With r2SCAN meta-GGA, we obtain for a (312) slab of CuAl2-type diiron boride a surface energy of 2.73 J/m2.
With r2SCAN meta-GGA, we obtain for ordered LiHf₀.₅Zr₁.₅N₃ in C2/m a volume of 11.6 Å³/atom.
Calculations on a (101) slab of Zr₂WO₆ (zirconium tungsten oxide) in C2/m with r2SCAN+U+rVV10 yield a surface energy of 1.29 J/m2.
With HSE06 hybrid DFT, we obtain for stannite-type Cu₂HgSnTe₄ a theoretical band gap of 0.36 eV.
Calculations on MgSnP₂ (magnesium tin phosphide) in I4̄2d with r2SCAN+rVV10 yield a bulk modulus of 64 GPa.
Measurements on RhSn2 (CoGe2 type) find a density of 9.39 g/cm³ (low-temperature form). Calculations on RhSn2 in Fm-3m with r2SCAN meta-GGA yield a density of 8.82 g/cm³, an energy above competing phases of -37 meV/atom, a cohesive energy of 4.36 eV/atom and a states at Fermi level of 0.38 per eV per atom.
Calculations on interstitial Al in Rh2WO6 in P42/mnm with DFT (PBEsol) yield a binding energy of one added Al atom of 1.78 eV, a voltage for one added Al atom of 0.59 V, a volume that one added Al atom takes up of 11.5 Å³ and a change of the cell's net moment with one Al atom added of 0.00 μB.
With r2SCAN meta-GGA, we obtain for intermetallic ZrMnFe in Cmcm a formation energy of -0.11 eV/atom.
Calculations on a (100) slab of δ-hafnium nitride with RPBE (remark: on (100), O next to Hf, H to N) yield an energy of H2O's fragments side by side in RPBE of -0.37 eV.
With r2SCAN+rVV10, we obtain for SnSb₄Te₇ in P3̄m1 a density of 6.36 g/cm³, an energy above competing phases of 0 meV/atom and a cohesive energy of 2.84 eV/atom.
With HSE06 hybrid DFT, we obtain for In₂Te₂Se in Cc a theoretical least direct gap of 1.69 eV.
Calculations on Cr₄Al₁₃Si₄ (chromium aluminum silicide) in F4̄3m (compare: mixture) with DFT (PBEsol) yield a volume in PBEsol of 15.09 Å³ per atom, a formation energy in PBEsol of -0.197 eV per atom and a largest moment on an atom in PBEsol of 0.26 μB.
When Ag2GeO3 (phase not stated) is measured, the band gap is 1.8 eV. Calculations on silver metagermanate in P2₁2₁2₁ with HSE06 hybrid DFT yield a theoretical band gap of 1.50 eV.
Calculations on NdCoSi₂ (neodymium cobalt silicide) in Cmcm with RPBE (remark: −2.33 eV and −2.04 eV on other faces) yield an adsorption energy of Cl by RPBE of -1.52 eV.
With HSE06 hybrid DFT, we obtain for La₂Al₄O₉ (lanthanum aluminum oxide) in Pbam a magnetic moment of 0.00 μB/atom.
Calculations on Zr₃O₃N₂ in Cmcm with HSE06 hybrid DFT yield a theoretical least direct gap of 4.24 eV, a density of 5.11 g/cm³ and an energy above competing phases of -12 meV/atom.
Calculations on CaGaGeH in P3m1 with r2SCAN meta-GGA yield a density of 4.36 g/cm³, an energy above competing phases of -21 meV/atom and a cohesive energy of 3.31 eV/atom.
Calculations on a (101) slab of itsiite (Ba₂CaSi₄B₂O₁₄) with r2SCAN meta-GGA yield a surface energy of 1.14 J/m2.
With r2SCAN meta-GGA, we obtain for intermetallic CoGa₄Al in I4/mcm a volume of 15.3 Å³/atom.
With r2SCAN meta-GGA, we obtain for the (100) surface of Ti4VSi3 in I4/mcm a work function of 4.04 eV.
With r2SCAN meta-GGA, we obtain for Ga₈BiAs₇ (gallium bismuth arsenide) in F4̄3m an electronic permittivity by r2SCAN of 14.00.
Calculations on a (213) slab of CuInSnSe₄ (copper indium tin selenide) in I4̄ with r2SCAN+rVV10 (remark: may be polar) yield a surface energy of 0.60 J/m2.
With HSE06 hybrid DFT, we obtain for Al₂GeTe in I4̄2d a theoretical least direct gap of 1.61 eV and a theoretical band gap with spin-orbit coupling of 1.44 eV.
Calculations on a (102) slab of niobium triselenide in P2₁/m with r2SCAN+rVV10 yield a work function of 4.58 eV.
Calculations on a (010) slab of intermetallic La₃Ni₃Al in Cmcm (no spin) with r2SCAN meta-GGA yield a surface energy of 0.88 J/m2.
Calculations on TlSn4S8 in C2/m with r2SCAN+rVV10 yield a density of 4.28 g/cm³, an energy above competing phases of 41 meV/atom, a cohesive energy of 3.62 eV/atom and a states at Fermi level of 0.23 per eV per atom.
Calculations on Bi₂In₄S₉ (bismuth indium sulfide) in P2₁/m with HSE06 hybrid DFT yield a bulk modulus in HSE06 of 20 GPa, a shear modulus in HSE06 of 16 GPa and a Young's modulus in HSE06 of 38 GPa.
With r2SCAN meta-GGA, we obtain for Dy₂Er₃S₇ (dysprosium erbium sulfide) in C2/m a formation energy of -2.41 eV/atom.
With r2SCAN+U, we obtain for Mn₂FeTaO₆ (manganese iron tantalum oxide) in R3 a magnetic moment of 0.00 μB/atom.
Calculations on a (101) slab of chalcopyrite BeSnP₂ with r2SCAN+rVV10 yield a surface energy of 1.13 J/m2.
With r2SCAN meta-GGA, we obtain for TaFe2B2 in I4/mmm (remark: the magnetic order is undecided) a largest atomic moment of 2.16 μB, a magnetisation of 1.00 T, a size of the spin polarisation at Fermi level of 13 % and a lead of parallel spins over the best other order of 1 meV per magnetic atom.
With r2SCAN meta-GGA, we obtain for IrGe (iridium germanide) in Pnma a density of 14.05 g/cm³, an energy above competing phases of -16 meV/atom, a cohesive energy of 5.82 eV/atom and a states at Fermi level of 0.52 per eV per atom.